Computed values

ZrSSe on SiH | r2SCAN+rVV10 with HSE06 band edges (remark: unreliable, as it has next to no gap) | conduction-band offset (ZrSSe minus SiH) -2.295 eV
vertical InSe/MoxW1−xTe2 (x = 0.25) heterostructure of monolayers | r2SCAN+rVV10 with HSE06 band edges | conduction-band offset (InSe minus Mo0.25W0.75Te2) -0.417 eV
vertical SnS/CdI2 heterostructure of monolayers | r2SCAN+rVV10 with HSE06 band edges | conduction-band offset (SnS minus CdI2) 0.613 eV
vertical BiI3/In2Se3-oct heterostructure of monolayers | r2SCAN+rVV10 with HSE06 band edges | conduction-band offset (BiI3 minus In2Se3-oct) 0.710 eV
Sb2Te2Se on ZrNBr | r2SCAN+rVV10 with HSE06 band edges | conduction-band offset (Sb2Te2Se minus ZrNBr) -0.024 eV
vertical Sb2Te3/ZrSe3 heterostructure of monolayers | r2SCAN+rVV10 with HSE06 band edges | conduction-band offset (Sb2Te3 minus ZrSe3) 0.052 eV
SnS2 on MoO3 | r2SCAN+rVV10 with HSE06 band edges | conduction-band offset (SnS2 minus MoO3) 1.473 eV
InSe on HgI2 | r2SCAN+rVV10 with HSE06 band edges | conduction-band offset (InSe minus HgI2) -0.192 eV
PtSeS on PbFI | r2SCAN+rVV10 with HSE06 band edges | conduction-band offset (PtSeS minus PbFI) -0.367 eV
vertical SnSe2/HfSe3 heterostructure of monolayers | r2SCAN+rVV10 with HSE06 band edges | conduction-band offset (SnSe2 minus HfSe3) -0.361 eV
vertical MoxW1−xTe2 (x = 0.5)/PtSTe heterostructure of monolayers | r2SCAN+rVV10 with HSE06 band edges | conduction-band offset (Mo0.5W0.5Te2 minus PtSTe) 0.055 eV
Sb2Te2Se on HfS3 | r2SCAN+rVV10 with HSE06 band edges | conduction-band offset (Sb2Te2Se minus HfS3) 0.153 eV
vertical WSi2N4/GaTe heterostructure of monolayers | r2SCAN+rVV10 with HSE06 band edges | conduction-band offset (WSi2N4 minus GaTe) 0.540 eV
vertical MoSeTe/WS2 heterostructure of monolayers | r2SCAN+rVV10 with HSE06 band edges | conduction-band offset (MoSeTe minus WS2) 0.353 eV
vertical GaTe/ZrSe3 heterostructure of monolayers | r2SCAN+rVV10 with HSE06 band edges | conduction-band offset (GaTe minus ZrSe3) 0.975 eV
vertical WTeS/PdS2 heterostructure of monolayers | r2SCAN+rVV10 with HSE06 band edges | conduction-band offset (WTeS minus PdS2) -0.381 eV
vertical HfS2/In2Se3-oct heterostructure of monolayers | r2SCAN+rVV10 with HSE06 band edges | conduction-band offset (HfS2 minus In2Se3-oct) 0.540 eV
vertical TeO2/SnS heterostructure of monolayers | r2SCAN+rVV10 with HSE06 band edges | conduction-band offset (TeO2 minus SnS) -0.011 eV
vertical PbFI/HfSe2 heterostructure of monolayers | r2SCAN+rVV10 with HSE06 band edges | conduction-band offset (PbFI minus HfSe2) 0.527 eV
vertical PtTeSe/GaGeTe heterostructure of monolayers | r2SCAN+rVV10 with HSE06 band edges | conduction-band offset (PtTeSe minus GaGeTe) -0.596 eV
vertical MoxW1−xS2 (x = 0.5)/HfSe2 heterostructure of monolayers | r2SCAN+rVV10 with HSE06 band edges | conduction-band offset (Mo0.5W0.5S2 minus HfSe2) 0.737 eV
vertical MoTeSe/GeSe heterostructure of monolayers | r2SCAN+rVV10 with HSE06 band edges | conduction-band offset (MoTeSe minus GeSe) -0.955 eV
vertical HfSeS/WS2 heterostructure of monolayers | r2SCAN+rVV10 with HSE06 band edges | conduction-band offset (HfSeS minus WS2) -0.915 eV
WTeSe on Mo0.5W0.5S2 | r2SCAN+rVV10 with HSE06 band edges | conduction-band offset (WTeSe minus Mo0.5W0.5S2) 0.107 eV